First-principles data

Formula & Symmetry & Case & Functional & Remark & Result \\
\hline
trigonal WTiMo2Te8 & P3m1 & - & vdW-DF-C09 & - & DOS near E$_{F}$ (about ±0.4 eV) 0.261 states/eV per atom \\
B2 nickel monoaluminide(110) slab & Pm$\bar{3}$m, #221 & 10.2-Å-thick slab & PBE & - & DOS near E$_{F}$ (about ±0.2 eV) 0.510 states/eV per atom \\
Zr$_{3}$C$_{2}$N & Immm, #71 & - & WC & doubtful: it includes the strain energy of another functional's geometry & E$_{form}$ -1.33 eV/atom \\
WMoS$_{2}$Se$_{2}$ & Pm, #6 & - & LDA & doubtful: it includes the strain energy of another functional's geometry & E$_{form}$ -0.86 eV/atom \\